First-principles data

short-circuited Mo(110)/Hf0.5Zr0.5O2(001)/Mo(110) capacitor with a polar Pca2_1 film, 8 cation planes thick, ordered alloy, bcc Mo strained to fit the film, abrupt single-domain model, polarization counted from cubic fluorite, polarized from bottom to top, with one O vacancy between cation planes 3 and 4 from the bottom, on a site that is fourfold in the bulk, one per 79 Å², neutral cell
functional: PBEsol with a finer k-mesh on r²SCAN+rVV10 geometries
remark: not checked against measurements
vacancy formation energy (relative to O2 at 0 K, uncorrected): 6.06 eV